Computed values

1. gas-phase reaction IrBr4 → IrBr3 + Br: CCSD(T)//PBE0-D3(BJ) (remark: not checked against measurements; a ground state's spin is unsure; the program warned about an electronic state) bond dissociation enthalpy at 298 K 174.4 kJ/mol
2. gas-phase reaction GeMe3(OAc) → GeMe3 + OAc: CCSD(T)//PBE0-D3(BJ) (remark: not checked against measurements; the program warned about an electronic state) bond dissociation enthalpy at 298 K 440.0 kJ/mol
3. the gas-phase reaction NiCl2(NCMe) → NiCl2 + MeCN, NCMe: acetonitrile: CCSD(T)//PBE0-D3(BJ) (remark: the program warned about an electronic state) bond dissociation enthalpy at 298 K 90.2 kJ/mol